DFT results

(0001) surface of β-Si3N4 terminated by NH2 (6.0 nm⁻²) and NH (6.0 nm⁻²), etch step (*N)2(*NH)Si(CH3) + H2O(g) → (*N)2(*NH)Si(OH) + CH4(g) (H2O replacing CH3), 1.50 nm² cell / r²SCAN+rVV10 (remark: the saddle may be that of another motion; charges from the smooth valence density) / Bader charge of the reacting Si atom at the transition state: 2.93 e / Bader charge of the reacting C atom at the transition state: -0.04 e / Bader charge of the reacting O atom at the transition state: -1.33 e / Bader charge of the reacting H atom at the transition state: 0.11 e